First-principles data

Within DFT-PBE, orthorhombic In3Na5O4 in Fmmm is found to have a N(E) within ~0.4 eV of EF of 0.309 states/eV per atom.
tetragonal SnVGe2 in P-4m2 was studied in DFT (LDA), where its N(E) within ~0.2 eV of EF equals 0.795 states/eV per atom, its Fermi-surface average of vF equals 2.360 10⁵ m/s, its spin polarisation near the Fermi level equals 62.52 % and its largest single-site spin moment (m_max) equals 0.737 Bohr magnetons.
hexagonal Al4AsPS3 in P-6m2 was studied in PBE+D3(BJ), where its N(E) within ~0.2 eV of EF equals 0.167 states/eV per atom.
Within DFT-r2SCAN, trigonal TiNbAlC in P-3m1 is found to have a N(E) within ~0.2 eV of EF of 0.288 states/eV per atom.
rhombohedral H2TiTeO6 in R-3 was studied in MACE-MPA-0 (machine-learned potential), where its formation energy equals -1.48 eV atom⁻¹.
monoclinic In2PAs in Pm ((001) in-plane biaxial strain of -0.5%) was studied in DFT-PBEsol, where its a equals 7.290 angstrom, its b equals 4.209 angstrom, its c-axis lattice parameter equals 10.40 angstrom, its density equals 5.238 g/cm³, its average nearest-neighbor distance equals 2.569 angstrom and its shortest In nearest-neighbour distance equals 2.546 angstrom.
tetragonal Sr4MoWCr2O12 in I4/mmm was studied in rSCAN (remark: not the ground state; doubtful), where its magnetic moment equals 0.23 μB per atom.
Within DFT-r2SCAN, tetragonal Ta3Si5 in P4/mmm (under 5 GPa pressure) is found to have a volume change of -2.791 %.